{"compound": "Sc-Al compound Sc5Al3", "space_group": "P4/mmm", "system": "(110) surface, 11.0 Å thick film", "method": "DFT (LDA)", "remark": "doubtful: it includes the strain energy of another functional's geometry", "surface energy σ [J m-2]": 1.56}
{"compound": "Ta-Ir-Al compound Ta2IrAl3", "space_group": "P6_3/mmc", "system": "neutral Ir vacancy, pure-element reservoirs, 36-atom supercell", "method": "vdW-DF3-opt2", "remark": "doubtful: it includes the strain energy of another functional's geometry", "defect formation energy [eV]": 3.18}
{"compound": "Ti-Al compound Ti7Al", "space_group": "Fm-3m", "system": "Ga dopant on an Al site, 1 of 4 replaced", "method": "hybrid DFT (HSE06)", "remark": "doubtful: it includes the strain energy of another functional's geometry", "substitution energy [eV]": -0.13}
{"compound": "InGa3Al2P6", "space_group": "C2", "system": "(100) surface, 17.6 Å film", "method": "hybrid DFT (HSE06)", "computed VBM–CBM gap [eV]": 1.78}
{"compound": "alpha-VIr (100)", "system": "5.8 Å thick film", "method": "DFT-PBEsol", "density of states within about 0.2 eV of the Fermi energy [states/eV per atom]": 1.283}
{"compound": "Sr2Ca4SeTe5", "space_group": "C2/m", "method": "DFT-PBEsol", "volume per atom [Å^3/atom]": 31.8}
{"compound": "Zr4C2NO", "space_group": "Cmmm", "method": "DFT-PBEsol", "longitudinal wave velocity of the polycrystalline aggregate [km/s]": 7.982, "v_t (polycrystal) [km/s]": 4.726, "elastic Debye temperature θ_D [K]": 676.0}
{"compound": "ordered Hf0.5Ti0.5S2", "space_group": "P2_1", "method": "PET-OMat-S (machine-learned potential)", "volume per atom [Å^3/atom]": 19.3}
{"compound": "tin tantalum niobium oxide SnTaNbO6", "space_group": "Cm", "system": "(010) surface, 7.7 Å thick film", "method": "mBEEF", "remark": "doubtful: it includes the strain energy of another functional's geometry", "surface energy σ [J m-2]": 0.42}
{"compound": "Cu-Sn compound CuSn2", "space_group": "Pnma", "method": "r2SCAN+SOC", "density of states within about 0.4 eV of the Fermi energy [states/eV per atom]": 0.377}
{"compound": "Ta2NbMo3", "space_group": "P4/mmm", "system": "(110) surface, 6.8 Å film", "method": "DFT (r2SCAN)", "average nearest-neighbour interatomic distance [Å]": 2.749, "film thickness (nucleus to nucleus) [Å]": 4.508, "minimum atomic pair distance r_min [Å]": 2.733}
{"compound": "B5As3Sb2 (100)", "space_group": "C2", "system": "3.9 Å thick film", "method": "DFT (r2SCAN)", "average nearest-neighbour interatomic distance [Å]": 1.966, "film thickness (nucleus to nucleus) [Å]": 3.623, "minimum atomic pair distance r_min [Å]": 1.550}
{"compound": "MoVSe3Te", "space_group": "P3m1", "method": "hybrid DFT (HSE06)", "maximum local spin moment [μB]": 1.314}
{"compound": "ordered Mg0.5Zn0.5O (010)", "space_group": "Pmc2_1", "system": "11.2 Å thick film", "method": "DFT (r2SCAN)", "E_vac − E_VBM [eV]": 5.21}
{"compound": "Co-Pt-Ni compound Co4PtNi", "space_group": "P6/mmm", "method": "DFT-PBEsol", "remark": "without LO-TO splitting", "top zone-centre optical mode [1/cm]": 295}
{"compound": "SrMgZn", "space_group": "P-6m2", "system": "(11-20) surface, 9.6 Å film", "method": "DFT-PBEsol", "density of states within about 0.2 eV of the Fermi energy [states/eV per atom]": 0.941}